DFT results

GaInAsSb [R3m], +3% uniaxial strain parallel to [0001] / DFT (LDA) / lowest optical phonon at the zone centre (negative if imaginary): 46.08 cm⁻¹
GeHfO<sub>4</sub> [Cmmm], -2.4% uniaxial strain parallel to [001] / DFT (PBE) / lowest optical phonon at the zone centre (negative if imaginary): 132.4 cm⁻¹